Computed values

formula, space group, system, method, result
C49 ZrSi₂(001) slab, -, 7.3 Å film, PET-OMAD-S (machine-learned potential), γ_surf 1.7 J m-2
ordered NiGe₀.₅Si₀.₅(100) slab, Pmn2₁, 10.2 Å film, PBE, mean density of states in a window of roughly ±0.2 eV centred on EF 0.393 states/eV per atom
SrGa₄(100) slab, I4/mmm, 6.6 Å film, PBE, E_vac − EF 3.9 eV
Sc₄InAlN₆, C2/m, -, PBE, calculated Eg 0.9 eV